DFT results

A15 Mo₃Pt (at p = 10 GPa) was studied in mBEEF, where its electronic DOS in a window of about ±0.2 eV centered on the Fermi energy equals 0.947 states/eV per atom.
Within r2SCAN-L, Ir₃AgCu₂ (space group P3m1) (under biaxial strain of -0.5% in the (101̄0) plane) is found to have an electronic DOS in a window of about ±0.2 eV centered on the Fermi energy of 0.837 states/eV per atom.
Within WC, MnCu₄ZnGaSn (space group P4/mmm) is found to have an electronic DOS in a window of about ±0.2 eV centered on the Fermi energy of 0.316 states/eV per atom, an electron spin polarization in an energy window around E_F of -22.68 % and a highest spin magnetic moment among all atomic sites of 3.458 μB.
Within DFT-PBEsol, Co₂BiCu₂In (space group P3m1) is found to have an electronic DOS in a window of about ±0.2 eV centered on the Fermi energy of 0.919 states/eV per atom, an electron spin polarization in an energy window around E_F of -40.81 % and a highest spin magnetic moment among all atomic sites of 0.690 μB.